| Crystal | Symmetry | System | Method | Remark | Result |
|---|---|---|---|---|---|
| amorphous InZnO_x (In/Zn = 1/3) | - | O atom (bonded to 2 In and 1 Zn; to 2 In and 2 Zn without the defect; 2.30 Å from the defect) at an O vacancy holding two H (charge +2; as one H on metal and a hydroxyl; the missing O was bonded to 3 In and 1 Zn; nearest metals Zn at 2.1 Å, In at 2.1 Å, In at 2.2 Å, In at 2.7 Å and Zn at 2.8 Å) | LAK on r²SCAN geometries | such values missed their lab check; a learned potential made the glass; the sign means little, as η is near 1 | quadrupole coupling C_Q of ¹⁷O 2.46 MHz |
| a-InGaZnO (In:Ga:Zn = 1:3:6) | - | O atom (bonded to 2 Ga and 1 Zn; 2.87 Å from the defect) at an O vacancy holding one H (charge +1; as H on metal; the missing O was bonded to 1 In, 2 Ga and 1 Zn; nearest metals Ga at 1.8 Å, Zn at 1.9 Å, In at 2.6 Å, Ga at 2.9 Å and Ga at 3.3 Å) | HSE06 on r²SCAN geometries | such values missed their lab check; a learned potential made the glass; includes a lasting rearrangement of the glass | quadrupole coupling C_Q of ¹⁷O 5.35 MHz |
| gas-phase dissociation Ru(allyl)(CO)3 → Ru(CO)3 + allyl | - | - | ωB97M-V//ωB97X-D3(BJ) | not checked against measurements | bond dissociation energy at 0 K 2.69 eV |
| the aqueous conversion of [Ce(SO4)2(H2O)6]⁻ (tricapped trigonal prismatic, doublet, ligand bound by 3 sulfuryl O) to [Ce(SO4)2(H2O)7]⁻ (capped square antiprismatic, doublet, ligand bound by 2 sulfuryl O) | - | balanced by liquid water; ligand, in any protonation state: sulfate | PBE0-D3(BJ)/SMD//B3LYP-D4 with no outer waters | not checked against measurements | standard Gibbs energy change at 25 °C 14.7 kJ/mol |
| gaseous CuO2 | - | name: copper dioxide | binary-encounter-Bethe (BEB) theory on Hartree-Fock orbitals with an ωB97M-V threshold | not checked against measurements; its ionization threshold is unsure; Hartree-Fock's electronic state may differ from DFT's; a ground state's spin is unsure | electron-impact ionization rate coefficient (Maxwellian electrons, kT = 2 eV) 6e-17 m³/s; electron-impact ionization rate coefficient (Maxwellian electrons, kT = 3 eV) 5.9e-16 m³/s; electron-impact ionization rate coefficient (Maxwellian electrons, kT = 5 eV) 4.6e-15 m³/s; electron-impact ionization rate coefficient (Maxwellian electrons, kT = 10 eV) 2.8e-14 m³/s |
| ditantalum nitride | P-31m | one O atom captured by the Ta monovacancy, O coordination: 5 Ta + 2 N | PBEsol on rescaled r²SCAN geometries | not checked against measurements | binding energy of interstitial O to the vacancy (positive if they attract, without zero-point energy) 1.49 eV; binding energy of interstitial O to the vacancy (positive if they attract, with zero-point energy from r2SCAN) 1.49 eV |
| reaction Ru(C2H5)Cp(CO)2* → Ru(C2H5)Cp(CO)* + CO* on Ru(0001) precovered with 5.0 C2H5 per nm² | - | slab cell with a surface area of 1.59 nm² | optB88-vdW//rev-vdW-DF2 | the same calculation in rev-vdW-DF2 missed its lab check on clean surfaces' barriers; the layer rearranges into a higher form than its reference, and a lower one may exist; the search may have missed a lower arrangement of the layer; it binds differently on the clean surface | energy of the transition state less that on the clean surface, both relative to the gas 1.94 eV |
| hexagonal cadmium selenide | - | lanthanum on the cadmium site (La(Cd)) | r²SCAN+rVV10 with HSE06 band edges | a further charge may be stable; this method missed its lab check | highest stable charge 1 e; lowest stable charge 0.00 e |